GGA-PBE run on Hf3Nb3Al2C4 (P-3m1) finished: lattice constant a = 3.214 Å, unit-cell edge length c = 19.36 Å
GGA-PBEsol run on Tl2ClBr (R-3m) finished: lattice constant a = 4.549 Å, unit-cell edge length c = 22.24 Å, D_calc = 6.551 g cm⁻³, avg. NN distance rNN = 3.190 Å, shortest interatomic distance = 3.164 Å
r²SCAN run on TiO2 (P3121) finished: lattice constant a = 5.710 Å, unit-cell edge length c = 6.273 Å
GGA-PBE run on Si₃Ge₂C₃ (No. 35) finished: lattice constant a = 6.703 Å, cell parameter along the b axis = 6.812 Å, unit-cell edge length c = 4.775 Å